Q: What does optB88-vdW give for LiBaSr3Bi3O12 [R-3m] (remark: doubtful: it includes the strain energy of another functional's geometry)?
A: The excess enthalpy over a mechanical mixture of Im-3m LiBa4Bi3O12 and Im-3m LiSr4Bi3O12 is 1.204 meV/atom.